hybrid DFT (HSE06) gives a Cl atom occupying an O lattice site (ClO) (next to 3 Mg and 3 Zn) in Mg₂ZnO₃ in P3̄m1 (substitution level 1/12) a calculated widest band gap in the vicinity of the Fermi level of 3.299 eV and a calculated electronic gap between occupied and empty levels of 0.000 eV. r2SCAN0 gives neutral In on the Ga site (InGa) in InGaSSe in P6̄m2 (32 atoms per supercell) a calculated widest band gap in the vicinity of the Fermi level of 2.623 eV and a calculated electronic gap between occupied and empty levels of 2.623 eV. DFT-PBE gives the neutral O vacancy (VO) (next to 1 W) in WMoO₆ in P4mm (-1.5% biaxial strain in the (001) plane, 32-atom supercell) a calculated widest band gap in the vicinity of the Fermi level of 0.379 eV and a calculated electronic gap between occupied and empty levels of 0.000 eV. DFT-PBE gives an Al atom occupying a Sn lattice site (AlSn) in SnSi₃Ge₄ in P4̄3m (substitution level 1/4) a calculated widest band gap in the vicinity of the Fermi level of 0.307 eV and a calculated electronic gap between occupied and empty levels of 0.000 eV. DFT (r2SCAN) gives a neutral In vacancy (site 2 of 3) in ScInN2 in P3m1 (36-atom cell) (remark: doubtful: the moment doesn't fit the electron count, so bands are partly filled on this k-mesh) a calculated widest band gap in the vicinity of the Fermi level of 1.894 eV and a calculated electronic gap between occupied and empty levels of 0.000 eV. In the lab, undoped SrS (Fm-3m) shows a band gap of 4.1 eV (298 K). DFT-PBEsol predicts that a N atom occupying a S lattice site (NS) in rocksalt SrS in Fm3̄m (substitution level 1/27) has a calculated widest band gap in the vicinity of the Fermi level of 1.882 eV and a calculated electronic gap between occupied and empty levels of 0.000 eV. rSCAN predicts that GeSi₂N₄ in P2₁/m has a calculated widest band gap in the vicinity of the Fermi level of 4.130 eV and a calculated electronic gap between occupied and empty levels of 4.130 eV. PBE0 gives B₆P₅N in Cm a calculated widest band gap in the vicinity of the Fermi level of 2.765 eV and a calculated electronic gap between occupied and empty levels of 2.765 eV. DFT (r2SCAN) gives a neutral Te vacancy (site 6 of 6) in MgCd3Zn2Te6 in P3m1 (36-atom cell) a calculated widest band gap in the vicinity of the Fermi level of 1.206 eV and a calculated electronic gap between occupied and empty levels of 1.206 eV. HSE06@PBE predicts that InGaMgO₄ in R3m has a calculated widest band gap in the vicinity of the Fermi level of 3.844 eV and a calculated electronic gap between occupied and empty levels of 3.844 eV. In experiments on undoped AlN (hexagonal, P63mc), the band gap is 6.0 eV. DFT (r2SCAN) gives Ga substituting for Al in wurtzite AlN in P63mc (1 in 36) a calculated widest band gap in the vicinity of the Fermi level of 4.785 eV and a calculated electronic gap between occupied and empty levels of 4.785 eV. PBE+D3(BJ) predicts that Ca₈SCl₁₅ in Cm (closely spaced dopants) has a calculated widest band gap in the vicinity of the Fermi level of 2.720 eV and a calculated electronic gap between occupied and empty levels of 2.720 eV.